DFT results

Calculations on SiC (P3m1) (-3% biaxial strain in the (10-10) plane) with GFN1-xTB (tight binding) yield an effective mass of electrons of 0.60 m_e. When unstrained SiC (α, wurtzite, P63mc) is measured, the electron mass is 0.6 m_e. With r²SCAN, we obtain for cristobalite-type BPO4 (I-4) (-1.5% uniaxial strain along [110]) an effective mass of electrons of 0.55 m_e. With WC, we obtain for CdGeO<sub>6</sub>SiZn (R3, no. 146) an effective mass of electrons of 0.25 m_e. With GGA-PBE, we obtain for cubic BaO<sub>3</sub>Sn (-1.5% strain along [001], no Poisson relaxation) an effective mass of electrons of 0.14 m_e. When BaO3Sn (cubic perovskite, Pm-3m) is measured, the electron mass is 0.19 m_e (film, 1.6e+19 carriers per cm³, at or below this carrier density). Calculations on Pb<sub>6</sub>SSe<sub>2</sub>Te<sub>3</sub> (C2, no. 5) (+2.4% biaxial strain parallel to (100)) with GGA-PBE yield an effective mass of electrons of 0.17 m_e. With GGA-PBE, we obtain for In2GaAl3N6 (Cm) (-1.5% biaxial strain in the (001) plane) an effective mass of electrons of 0.19 m_e. Calculations on ordered MoSe<sub>1.25</sub>S<sub>0.75</sub> (Cm, no. 8) (+0.5% [010] uniaxial strain) with LAK (remark: doubtful) yield an effective mass of electrons of 0.72 m_e. With GGA-PBE, we obtain for W2MoO9 (Cmmm) (+3.6% biaxial strain in the (001) plane) (remark: doubtful: the gap is so narrow that the bands may be inverted) an effective mass of electrons of 0.24 m_e. Calculations on ordered MgCl<sub>1.5</sub>Br<sub>0.5</sub> (P-6m2, no. 187) with PBEsol+D3(BJ) yield an effective mass of electrons of 0.35 m_e. With GGA-PBE, we obtain for BaO<sub>6</sub>PbZr<sub>2</sub> (Cm, no. 8) an effective mass of electrons of 0.66 m_e. With r²SCAN, we obtain for SrPbZr2S6 (Pmm2) an effective mass of electrons of 0.40 m_e. With rev-vdW-DF2, we obtain for ordered GaSe<sub>0.5</sub>S<sub>0.5</sub> (P-6m2, no. 187) an effective mass of electrons of 0.15 m_e. Calculations on a free-standing 2D crystal of ordered W<sub>0.5</sub>Mo<sub>0.5</sub>Se<sub>2</sub> with GFN1-xTB (tight binding) yield an effective mass of electrons of 0.58 m_e. With GGA-PBE, we obtain for SnGe2Si3N8 (Pm) an effective mass of electrons of 0.38 m_e. Calculations on a free-standing 2D crystal of Cl<sub>6</sub>FeSc (isotropic in-plane strain of +2%) with GGA-PBE (remark: doubtful) yield an effective mass of electrons of 4.97 m_e. With PBE+D3, we obtain for BiBr3 (P-31m) an effective mass of electrons of 0.49 m_e.